{"compound": "RuPdSi4", "space_group": "R-3m", "system": "neutral Ru vacancy, 24-atom cell", "method": "r2SCAN", "remark": "doubtful", "electronic DOS in a window of about ±0.4 eV centered on the Fermi energy [states/eV per atom]": 0.326}
{"compound": "InAg3", "space_group": "Fmmm, orthorhombic", "method": "LDA", "electronic DOS in a window of about ±0.4 eV centered on the Fermi energy [states/eV per atom]": 0.285}
{"compound": "Zr3CN2", "space_group": "P-1, triclinic", "system": "Si replacing C, substitution level 1/4", "method": "PBEsol", "electronic DOS in a window of about ±0.4 eV centered on the Fermi energy [states/eV per atom]": 0.300}
{"compound": "NiPt7", "space_group": "Fmmm", "system": "close pair", "method": "vdW-DF", "electronic DOS in a window of about ±0.4 eV centered on the Fermi energy [states/eV per atom]": 1.612, "spin polarization around the Fermi energy [%]": -12.42, "net μ_spin per cell [Bohr magnetons]": 2.928, "largest on-site spin moment [Bohr magnetons]": 0.639}